Calculated properties

[harmonic transition-state theory on optB88-vdW//rev-vdW-DF2] SiHCH3* → CH3* + SiH* step on Si-terminated RhSi(011), MnP prototype, with b < a < c (remark: the same calculation in rev-vdW-DF2 missed its lab check on barriers): log10 of the forward rate constant in s⁻¹ (200 °C) = 2.8, log10 of the forward rate constant in s⁻¹ (300 °C) = 4.5, log10 of the forward rate constant in s⁻¹ (400 °C) = 5.7, log10 of the backward rate constant in s⁻¹ (300 °C, per site at unit coverages) = 4.5
[harmonic transition-state theory on rev-vdW-DF2] Si2H6* + F* → SiH3SiH2* + HF* on Si-terminated Mo3Si(110) (remark: this method missed its lab check on barriers; an adsorbate has partly split): log10 of the forward rate constant in s⁻¹ (200 °C, per site at unit coverages) = 0.2, log10 of the forward rate constant in s⁻¹ (300 °C, per site at unit coverages) = 2.4, log10 of the forward rate constant in s⁻¹ (400 °C, per site at unit coverages) = 4.0, log10 of the backward rate constant in s⁻¹ (300 °C, per site at unit coverages) = 7.2
[harmonic transition-state theory on RPBE//rev-vdW-DF2] the reaction CH3CH2CH2* → CH3CHCH2* + H* on Rh(111): log10 of the forward rate constant in s⁻¹ (200 °C) = 9.8, log10 of the forward rate constant in s⁻¹ (300 °C) = 10.4, log10 of the forward rate constant in s⁻¹ (400 °C) = 10.8, log10 of the backward rate constant in s⁻¹ (300 °C, per site at unit coverages) = 6.3
[harmonic transition-state theory on rev-vdW-DF2] the reaction Mo(NH2)Cl4* + H* → Mo(NH2)Cl3* + HCl* on Mo/N-terminated β-Mo2N(001) (remark: this method missed its lab check on barriers; only an estimate, as no saddle converged): log10 of the forward rate constant in s⁻¹ (200 °C, per site at unit coverages) = -4.4, log10 of the forward rate constant in s⁻¹ (300 °C, per site at unit coverages) = -1.2, log10 of the forward rate constant in s⁻¹ (400 °C, per site at unit coverages) = 1.0, log10 of the backward rate constant in s⁻¹ (300 °C, per site at unit coverages) = 8.9
[harmonic transition-state theory on optB88-vdW//rev-vdW-DF2] the reaction Ir(MeCp)(cod)* + O* → Ir(cod)* + cyclo[C(CH3)(O)CHCHCHCH]* on Ir(111), cod: 1,5-cyclooctadiene (remark: the same calculation in rev-vdW-DF2 missed its lab check on barriers; the path may rise further; only an estimate, as no saddle converged): log10 of the forward rate constant in s⁻¹ (200 °C, per site at unit coverages) = 6.9, log10 of the forward rate constant in s⁻¹ (300 °C, per site at unit coverages) = 7.8, log10 of the forward rate constant in s⁻¹ (400 °C, per site at unit coverages) = 8.4, log10 of the backward rate constant in s⁻¹ (300 °C, per site at unit coverages) = -11.5
[harmonic transition-state theory on rev-vdW-DF2] surface reaction CH3C(CH)C(CH3)CHO(ads) + O(ads) → CH3C(C)C(CH3)CHO(ads) + OH(ads) on Ru(10-15) (remark: this method missed its lab check on barriers): log10 of the forward rate constant in s⁻¹ (200 °C, per site at unit coverages) = 2.0, log10 of the forward rate constant in s⁻¹ (300 °C, per site at unit coverages) = 4.0, log10 of the forward rate constant in s⁻¹ (400 °C, per site at unit coverages) = 5.4, log10 of the backward rate constant in s⁻¹ (300 °C, per site at unit coverages) = 0.6
[harmonic transition-state theory on r2SCAN+rVV10//rev-vdW-DF2] conversion of Ru(CH3CH(CH2)CH3)Cl(CO)3* to RuCl(CO)3* plus CH3CH(CH2)CH3* on the RuAl(100) slab terminated by aluminum (remark: the same calculation in rev-vdW-DF2 missed its lab check on barriers): log10 of the forward rate constant in s⁻¹ (200 °C) = 8.1, log10 of the forward rate constant in s⁻¹ (300 °C) = 9.1, log10 of the forward rate constant in s⁻¹ (400 °C) = 9.8, log10 of the backward rate constant in s⁻¹ (300 °C, per site at unit coverages) = 2.2
[harmonic transition-state theory on r2SCAN+rVV10//rev-vdW-DF2] reaction Ta(NH2)Cp(CO)* → Ta(NH2)(Cp)* + CO* on N-terminated ε-TaN(10-11) (remark: the same calculation in rev-vdW-DF2 missed its lab check on barriers): log10 of the forward rate constant in s⁻¹ (200 °C) = -5.4, log10 of the forward rate constant in s⁻¹ (300 °C) = -2.1, log10 of the forward rate constant in s⁻¹ (400 °C) = 0.2, log10 of the backward rate constant in s⁻¹ (300 °C, per site at unit coverages) = 4.6
[harmonic transition-state theory on optB88-vdW//rev-vdW-DF2] HN(CH3)2(ads) → N(CH3)2(ads) + H(ads) on Al-terminated θ-phase CuAl2(001) (remark: the same calculation in rev-vdW-DF2 missed its lab check on barriers): log10 of the forward rate constant in s⁻¹ (200 °C) = 6.1, log10 of the forward rate constant in s⁻¹ (300 °C) = 7.3, log10 of the forward rate constant in s⁻¹ (400 °C) = 8.2, log10 of the backward rate constant in s⁻¹ (300 °C, per site at unit coverages) = 5.6, log10 of the reaction probability per collision from the gas (300 °C) = -0.1
[harmonic transition-state theory on optB88-vdW//rev-vdW-DF2] H-transfer step from adsorbed CH2C(O)CHC(CH2)O to the Mo(111) surface, CH2C(O)CHC(CH2)O* → CH2C(O)CHC(CH)O* + H* (remark: the same calculation in rev-vdW-DF2 missed its lab check on barriers): log10 of the forward rate constant in s⁻¹ (200 °C) = 3.8, log10 of the forward rate constant in s⁻¹ (300 °C) = 5.4, log10 of the forward rate constant in s⁻¹ (400 °C) = 6.5, log10 of the backward rate constant in s⁻¹ (300 °C, per site at unit coverages) = 4.5
[harmonic transition-state theory on optB88-vdW//rev-vdW-DF2] reaction Ti(N(CH3)2)2N* → Ti(N(CH3)2)N* + N(CH3)2* on N/Ti-terminated TiN(100) (remark: the same calculation in rev-vdW-DF2 missed its lab check on barriers): log10 of the forward rate constant in s⁻¹ (200 °C) = -6.7, log10 of the forward rate constant in s⁻¹ (300 °C) = -3.2, log10 of the forward rate constant in s⁻¹ (400 °C) = -0.8, log10 of the backward rate constant in s⁻¹ (300 °C, per site at unit coverages) = 9.1
[harmonic transition-state theory on optB88-vdW//rev-vdW-DF2] reaction Sc(Me-amd)(Cp)* → Sc(Me-amd)* + (Cp)* on Al/Sc-terminated Al3Sc(111), Me-amd: N,N'-dimethylacetamidinate (remark: the same calculation in rev-vdW-DF2 missed its lab check on barriers; DFT didn't follow the whole path): log10 of the forward rate constant in s⁻¹ (200 °C) = -2.6, log10 of the forward rate constant in s⁻¹ (300 °C) = 0.2, log10 of the forward rate constant in s⁻¹ (400 °C) = 2.1, log10 of the backward rate constant in s⁻¹ (300 °C, per site at unit coverages) = 6.9
[harmonic transition-state theory on rev-vdW-DF2] the reaction Al(CH3)3F* → Al(CH3)3* + F* on Al/Rh-terminated RhAl(110) (remark: this method missed its lab check on barriers; only an estimate, as no saddle converged): log10 of the forward rate constant in s⁻¹ (200 °C) = 10.4, log10 of the forward rate constant in s⁻¹ (300 °C) = 10.6, log10 of the forward rate constant in s⁻¹ (400 °C) = 10.7, log10 of the backward rate constant in s⁻¹ (300 °C, per site at unit coverages) = 11.1
[harmonic transition-state theory on optB88-vdW//rev-vdW-DF2] reaction CoCp2* → Co(Cp)* + (Cp)* on Co(0001) (remark: the same calculation in rev-vdW-DF2 missed its lab check on barriers; it probably has a faster way to split; the saddle is mainly another motion than the bond's breaking): log10 of the forward rate constant in s⁻¹ (200 °C) = 1.8, log10 of the forward rate constant in s⁻¹ (300 °C) = 3.6, log10 of the forward rate constant in s⁻¹ (400 °C) = 4.9, log10 of the backward rate constant in s⁻¹ (300 °C, per site at unit coverages) = -9.6, log10 of the reaction probability per collision from the gas (300 °C) = -2.1
[harmonic transition-state theory on r2SCAN+rVV10//rev-vdW-DF2] RuCl2(CO)3* + SiCl3* → RuCl(CO)3* + SiCl4* on Ru/Si-terminated RuSi(110) (CsCl-type) (remark: the same calculation in rev-vdW-DF2 missed its lab check on barriers; only an estimate, as no saddle converged; further bonds break past the saddle): log10 of the forward rate constant in s⁻¹ (200 °C, per site at unit coverages) = 4.3, log10 of the forward rate constant in s⁻¹ (300 °C, per site at unit coverages) = 6.0, log10 of the forward rate constant in s⁻¹ (400 °C, per site at unit coverages) = 7.2, log10 of the backward rate constant in s⁻¹ (300 °C, per site at unit coverages) = 13.1
[harmonic transition-state theory on r2SCAN+rVV10//rev-vdW-DF2] decomposition of adsorbed CH3N(CH)N to adsorbed CH3NN and adsorbed CH on the Pt(111) surface (remark: the same calculation in rev-vdW-DF2 missed its lab check on barriers): log10 of the forward rate constant in s⁻¹ (200 °C) = 6.0, log10 of the forward rate constant in s⁻¹ (300 °C) = 7.4, log10 of the forward rate constant in s⁻¹ (400 °C) = 8.4, log10 of the backward rate constant in s⁻¹ (300 °C, per site at unit coverages) = -1.7
[harmonic transition-state theory on r2SCAN+rVV10//rev-vdW-DF2] elementary step cyclo[CH2CHCHCHCHCHCHCH]* → cyclo[CCHCH2CHCHCHCHCH]* + H* on the Cu(111) surface (remark: the same calculation in rev-vdW-DF2 missed its lab check on barriers): log10 of the forward rate constant in s⁻¹ (200 °C) = -0.6, log10 of the forward rate constant in s⁻¹ (300 °C) = 1.9, log10 of the forward rate constant in s⁻¹ (400 °C) = 3.6, log10 of the backward rate constant in s⁻¹ (300 °C, per site at unit coverages) = 7.0
[harmonic transition-state theory on rev-vdW-DF2] the reaction SiCl3I* → SiCl3* + I* on Si-terminated PtSi(011) (axes b < a < c) (remark: this method missed its lab check on barriers): log10 of the forward rate constant in s⁻¹ (200 °C) = 8.2, log10 of the forward rate constant in s⁻¹ (300 °C) = 9.0, log10 of the forward rate constant in s⁻¹ (400 °C) = 9.5, log10 of the backward rate constant in s⁻¹ (300 °C, per site at unit coverages) = -5.2, log10 of the reaction probability per collision from the gas (300 °C) = -4.0
[harmonic transition-state theory on rev-vdW-DF2] reaction Ni(dmap)* → Ni(CH3N(CH2)CH2CH(CH3)O)* + H* on Ni-terminated δ-Ni2Si(100) (axes b < a < c), dmap: 1-dimethylamino-2-propoxide (remark: this method missed its lab check on barriers; the barrier may be too low, as DFT didn't follow the whole path): log10 of the forward rate constant in s⁻¹ (200 °C) = 2.8, log10 of the forward rate constant in s⁻¹ (300 °C) = 4.7, log10 of the forward rate constant in s⁻¹ (400 °C) = 6.0, log10 of the backward rate constant in s⁻¹ (300 °C, per site at unit coverages) = 8.0
[harmonic transition-state theory on rev-vdW-DF2] the reaction SiCl3* → SiCl2* + Cl* on W(110) (remark: this method missed its lab check on barriers): log10 of the forward rate constant in s⁻¹ (200 °C) = 11.6, log10 of the forward rate constant in s⁻¹ (300 °C) = 11.8, log10 of the forward rate constant in s⁻¹ (400 °C) = 11.9, log10 of the backward rate constant in s⁻¹ (300 °C, per site at unit coverages) = 4.6
[harmonic transition-state theory on rev-vdW-DF2] *MoOCl4 + *SiI3 → *MoOCl3 + *SiClI3 on Si-terminated tetragonal-phase MoSi2(112) (remark: this method missed its lab check on barriers; the surface itself rearranges; a much lower path may exist): log10 of the forward rate constant in s⁻¹ (200 °C, per site at unit coverages) = -4.4, log10 of the forward rate constant in s⁻¹ (300 °C, per site at unit coverages) = -1.5, log10 of the forward rate constant in s⁻¹ (400 °C, per site at unit coverages) = 0.6
[harmonic transition-state theory on rev-vdW-DF2] H loss from CH3CH2CH2CH3* to give CH3CH2CH2CH2* and H* on Si-terminated C49-TiSi2(021) (a axis shortest, b axis longest) (remark: this method missed its lab check on barriers): log10 of the forward rate constant in s⁻¹ (200 °C) = -4.2, log10 of the forward rate constant in s⁻¹ (300 °C) = -1.5, log10 of the forward rate constant in s⁻¹ (400 °C) = 0.4, log10 of the backward rate constant in s⁻¹ (300 °C, per site at unit coverages) = -5.1, log10 of the reaction probability per collision from the gas (300 °C) = -14.1
[harmonic transition-state theory on RPBE//rev-vdW-DF2] the reaction TaH3* → TaH2* + H* on Si-terminated TaSi2(10-12) (remark: the surface itself rearranges): log10 of the forward rate constant in s⁻¹ (200 °C) = 11.5, log10 of the forward rate constant in s⁻¹ (300 °C) = 11.8, log10 of the forward rate constant in s⁻¹ (400 °C) = 12.0, log10 of the backward rate constant in s⁻¹ (300 °C, per site at unit coverages) = 12.0
[harmonic transition-state theory on rev-vdW-DF2] reaction CoCp(CO)2* → CoCp(CO)* + CO* on Co/Si-terminated CoSi(100) (remark: this method missed its lab check on barriers): log10 of the forward rate constant in s⁻¹ (200 °C) = 10.6, log10 of the forward rate constant in s⁻¹ (300 °C) = 10.9, log10 of the forward rate constant in s⁻¹ (400 °C) = 11.2, log10 of the backward rate constant in s⁻¹ (300 °C, per site at unit coverages) = -0.5, log10 of the reaction probability per collision from the gas (300 °C) = 0.0